Formula	Space group	Functional	Result
In4SeS3	Cm	MACE-MPA-0+D3(BJ) (machine-learned potential)	G_VRH 20.83 GPa; Hill-averaged Young's modulus 52.33 GPa; isotropic Poisson ratio (VRH) 0.256
ordered InAs0.4P0.6	R3m, rhombohedral	GFN1-xTB (tight binding)	G_VRH 18.23 GPa; Hill-averaged Young's modulus 49.74 GPa; single-crystal elastic constant C11 89.79 GPa; single-crystal elastic constant C12 49.54 GPa; single-crystal elastic constant C13 43.37 GPa; single-crystal elastic constant C33 97.36 GPa
Cd5OSe4	I-4m2, tetragonal	PET-OMAD-S (machine-learned potential)	G_VRH 13.75 GPa; Hill-averaged Young's modulus 38.23 GPa; single-crystal elastic constant C11 87.89 GPa; single-crystal elastic constant C12 42.53 GPa; single-crystal elastic constant C13 51.93 GPa; single-crystal elastic constant C33 61.02 GPa
Sn3Sb2Se6	P-31m, trigonal	PET-OMAD-S (machine-learned potential)	G_VRH 18.08 GPa; Hill-averaged Young's modulus 47.48 GPa; single-crystal elastic constant C11 54.38 GPa; single-crystal elastic constant C12 31.12 GPa; single-crystal elastic constant C13 34.01 GPa; single-crystal elastic constant C33 83.20 GPa